Computed values

N12 run on tetragonal La2O5Te2Zr2 (#139) finished: hole mass (harmonic mean over directions) = 0.523 m_e
PBEsol+SOC run on monoclinic O7Sc2V2 (#12) finished: largest spin moment on one atom = 0.959 μB, largest orbital moment on one atom, in size = 0.022 μB
DFT (PBEsol) run on monoclinic Ba2O4Ti, Gd_Ti center, 1 out of 4 finished: net spin moment of the cell = 6 μB, largest spin moment on one atom = 6.732 μB
DFT (r2SCAN) run on tetragonal CaIn6Pd (#123) finished: density = 6.831 g/cm³, mean distance to the nearest neighbour = 2.873 Å, mean distance from Pd to its 8 nearest neighbours = 2.787 Å
SOGGA run on MgO6Sc2Sn, (10-10) slab, ~9 Å thick, indexed on the ordered crystal's axes, outermost Sc replaced by In finished: electron affinity = 4.82 eV
DFT (r2SCAN) run on cubic Ru7Si6Zr4 (#229) finished: density of states within about 0.4 eV of the Fermi level = 0.600 states/eV per atom
DFT (PBEsol) run on orthorhombic GeHfNi (#62), (100) slab, t_film = 9.7 Å finished: surface energy = 2.49 J/m2
hybrid DFT (HSE06) run on BiAs3 (R-3m), (0001) surface, 3.7 Å film finished: ionization energy = 5.58 eV
GW (G0W0@r2SCAN) run on cubic Cs6F2O8STe (#216) finished: computed band gap = 5.93 eV
DFT (r2SCAN) run on orthorhombic Ca2LaN4Ta (#31), neutral Ca_Ta center, 32-atom simulation cell, with respect to the elemental phases finished: defect formation energy = 7.91 eV
DFT (r2SCAN) run on cubic AsBa2 (#225), (110) slab, t_film = 16.4 Å finished: surface energy = 0.49 J/m2
DFT (r2SCAN) run on tetragonal Ba2GaPdRh (#129), neutral v_Ga center, 30-atom supercell finished: density of states within about 0.4 eV of the Fermi level = 0.457 states/eV per atom
DFT (r2SCAN) run on trigonal MoTa3W2 (#156), (11-20) slab, t_film = 4.6 Å finished: surface energy = 2.97 J/m2
SCAN+rVV10 run on CoAsTe (P213), (001) surface, 14.8 Å film finished: ionization energy = 5.08 eV
hybrid DFT (HSE06) run on LaAt3, Br substituting for At (2-fold site) in a sheet, 1 in 24 finished: ionization energy = 6.11 eV
DFT (r2SCAN) run on triclinic CrFe8Ga3 (#2), middle pair (remark: doubtful: it includes the strain energy of another functional's geometry) finished: interaction energy of the pair (negative for attraction) = -0.088 eV
LDA (VWN) run on tetragonal AlGeW (#107) finished: density of states within about 0.4 eV of the Fermi level = 0.470 states/eV per atom
DFT (r2SCAN) run on SrMgCu10 (Pmmm), neutral Cu vacancy (site 4 of 5), 24-atom cell finished: density of states within about 0.4 eV of the Fermi level = 0.331 states/eV per atom
DFT (PBEsol) run on orthorhombic Ba4GaO (#31), neutral v_O center, 24-atom supercell finished: density of states within about 0.4 eV of the Fermi level = 0.982 states/eV per atom
B3PW91 run on ZnGa2Se4 (Fd-3m) finished: computed band gap = 1.55 eV; vs measured: ZnGa2Se4 (phase not stated): band gap = 2.2 eV (298 K, approximate)
DFT (PBEsol) run on MgNiSn2 (Cmmm), (100) surface, 9.2 Å film finished: computed band gap = 0.00 eV
DSH run on rhombohedral CaCl6Li2Mg (#146), Sb_Mg center, 1 out of 4 (remark: doubtful) finished: computed widest gap near the Fermi level = 3.921 eV
DFT (PBEsol) run on FeIr2 (P-3m1), (11-20) surface, 4.0 Å film finished: net moment = 0.63 μB/atom
r2SCAN+D3(BJ) run on 3R-MoS2, Rh_Mo center, 14.3% Rh doping finished: lattice constant a = 3.200 Å, lattice constant c = 18.15 Å, mean distance from the doped site to its 6 nearest neighbours = 2.381 Å, change in volume per atom = 0.237 %